{"compound": "the reaction CH3CCHC* → CH2CCHC* + H* on Rh(100)", "method": "optB88-vdW//rev-vdW-DF2", "remark": "the same calculation in rev-vdW-DF2 missed its lab check", "forward barrier E_a,fwd, referenced to the adsorbed reactant [eV]": 0.71}
{"compound": "reaction IrCp(CO)2* → Ir(cyclo[CCHCHCHCH])(CO)2* + H* on Ir(111) precovered with 1.2 (Cp) per nm²", "system": "1.61 nm² surface supercell", "method": "rev-vdW-DF2", "remark": "this method missed its lab check on clean surfaces' barriers; an adsorbate's ring lies on the surface, and has nearly left its metal", "forward barrier E_a,fwd, referenced to the adsorbed reactant [eV]": 0.74}